First-principles data

compound, symmetry, method, result
CaCu4Pd, P-6m2, r2SCAN, average Bader volume of Ca 13.2 Å^3; average Bader volume of Pd 19.1 Å^3; average Bader volume of Cu 14.9 Å^3
CsHgI3, C2/m, r²SCAN+rVV10, average Bader volume of Cs 41.0 Å^3; average Bader volume of Hg 28.2 Å^3; average Bader volume of I 50.9 Å^3
Al2Ga4Zn3, P3m1, r2SCAN, average Bader volume of Zn 15.8 Å^3; average Bader volume of Ga 17.7 Å^3; average Bader volume of Al 15.5 Å^3
ClInSb2Se4, C2/m, r²SCAN+rVV10, average Bader volume of In 16.2 Å^3; average Bader volume of Sb 24.4 Å^3; average Bader volume of Se 29.4 Å^3; average Bader volume of Cl 32.1 Å^3
C12H10MnN4O10, C2/c, r²SCAN+rVV10, average Bader volume of Mn 10.4 Å^3; average Bader volume of C 7.2 Å^3; average Bader volume of O 16.2 Å^3; average Bader volume of N 13.7 Å^3; average Bader volume of H 3.0 Å^3
C14H12ClNO2S, P-1, r²SCAN+rVV10, average Bader volume of C 10.1 Å^3; average Bader volume of H 5.6 Å^3; average Bader volume of O 16.6 Å^3; average Bader volume of N 13.5 Å^3; average Bader volume of S 25.3 Å^3; average Bader volume of Cl 31.0 Å^3
TiNiRuZn, Pmmm, r2SCAN, average Bader volume of Ti 9.1 Å^3; average Bader volume of Ni 13.6 Å^3; average Bader volume of Ru 17.6 Å^3; average Bader volume of Zn 11.8 Å^3
Ho2RhSi3, P6_3/mmc, r2SCAN, average Bader volume of Ho 15.8 Å^3; average Bader volume of Rh 22.6 Å^3; average Bader volume of Si 19.2 Å^3
Y5Mg4Hf, P4/mmm, r2SCAN, average Bader volume of Y 23.0 Å^3; average Bader volume of Mg 30.3 Å^3; average Bader volume of Hf 39.8 Å^3
Cl8CsIn2Zr, P-1, r²SCAN+rVV10, average Bader volume of Cs 37.5 Å^3; average Bader volume of In 23.4 Å^3; average Bader volume of Zr 11.7 Å^3; average Bader volume of Cl 31.6 Å^3
Li2Mo2NpO10, P-1, r²SCAN+U, average Bader volume of Li 3.2 Å^3; average Bader volume of Np 14.9 Å^3; average Bader volume of Mo 10.9 Å^3; average Bader volume of O 17.9 Å^3
Cl4Cs2GeI2, I4/mmm, r²SCAN+rVV10, average Bader volume of Cs 37.4 Å^3; average Bader volume of Ge 10.7 Å^3; average Bader volume of I 44.2 Å^3; average Bader volume of Cl 30.5 Å^3
Au8In3Sn, Cm, r2SCAN, average Bader volume of Au 22.5 Å^3; average Bader volume of In 19.6 Å^3; average Bader volume of Sn 20.5 Å^3
BaCaIn2Cl6, R3, r²SCAN+rVV10, average Bader volume of Ba 28.0 Å^3; average Bader volume of Ca 13.5 Å^3; average Bader volume of In 32.7 Å^3; average Bader volume of Cl 33.4 Å^3
Sc2PdCu, Fm-3m, r2SCAN, average Bader volume of Sc 11.2 Å^3; average Bader volume of Pd 26.5 Å^3; average Bader volume of Cu 20.9 Å^3
InMgY2, P4/mmm, r2SCAN, average Bader volume of Y 20.6 Å^3; average Bader volume of Mg 24.0 Å^3; average Bader volume of In 41.7 Å^3
Ag4Al4Ca, I4/m, r2SCAN, average Bader volume of Ca 18.2 Å^3; average Bader volume of Ag 30.4 Å^3; average Bader volume of Al 11.5 Å^3
MgPdY, P-62m, r2SCAN, average Bader volume of Y 17.4 Å^3; average Bader volume of Mg 8.2 Å^3; average Bader volume of Pd 39.4 Å^3
H8Mg3Na2, C2/m, r2SCAN, average Bader volume of Na 10.2 Å^3; average Bader volume of Mg 5.8 Å^3; average Bader volume of H 15.1 Å^3
BNNiZr, P4/nmm, r2SCAN, average Bader volume of Zr 11.4 Å^3; average Bader volume of Ni 10.6 Å^3; average Bader volume of B 6.3 Å^3; average Bader volume of N 12.3 Å^3
C12H10Dy2O16, P-1, r²SCAN+rVV10, average Bader volume of Dy 12.9 Å^3; average Bader volume of H 2.6 Å^3; average Bader volume of C 7.5 Å^3; average Bader volume of O 15.2 Å^3
AgPdZr4, P4/mmm, r2SCAN, average Bader volume of Zr 18.5 Å^3; average Bader volume of Pd 23.3 Å^3; average Bader volume of Ag 24.1 Å^3
C2Fe4GaZn, P-6m2, r2SCAN, average Bader volume of Fe 9.8 Å^3; average Bader volume of Zn 14.1 Å^3; average Bader volume of Ga 14.2 Å^3; average Bader volume of C 8.3 Å^3
As2RhSr2, C2/m, r²SCAN+rVV10, average Bader volume of Sr 19.7 Å^3; average Bader volume of Rh 22.4 Å^3; average Bader volume of As 30.6 Å^3
Al4Cu3PtY2, P-4m2, r2SCAN, average Bader volume of Y 15.9 Å^3; average Bader volume of Pt 29.9 Å^3; average Bader volume of Cu 23.6 Å^3; average Bader volume of Al 10.3 Å^3
Rb3AgS2, R-3c, r²SCAN+rVV10, average Bader volume of Rb 30.8 Å^3; average Bader volume of Ag 32.5 Å^3; average Bader volume of S 40.5 Å^3
RuTiV, P3m1, r2SCAN, average Bader volume of Ti 9.7 Å^3; average Bader volume of V 11.9 Å^3; average Bader volume of Ru 21.1 Å^3
Sr8Ga3N8, C2/m, r2SCAN, average Bader volume of Sr 19.4 Å^3; average Bader volume of Ga 19.1 Å^3; average Bader volume of N 19.8 Å^3
LaRu2Si2Y, P4mm, r2SCAN, average Bader volume of La 24.9 Å^3; average Bader volume of Y 18.2 Å^3; average Bader volume of Ru 19.1 Å^3; average Bader volume of Si 20.7 Å^3
NbPt12Y3, P4/mmm, r2SCAN, average Bader volume of Y 12.2 Å^3; average Bader volume of Nb 11.6 Å^3; average Bader volume of Pt 18.4 Å^3
CdKTe3Y, Cmcm, r²SCAN+rVV10, average Bader volume of K 22.8 Å^3; average Bader volume of Y 16.6 Å^3; average Bader volume of Cd 22.0 Å^3; average Bader volume of Te 47.1 Å^3
BFO4Pb3, Pbcm, r²SCAN+rVV10, average Bader volume of Pb 23.7 Å^3; average Bader volume of B 1.6 Å^3; average Bader volume of O 14.3 Å^3; average Bader volume of F 15.6 Å^3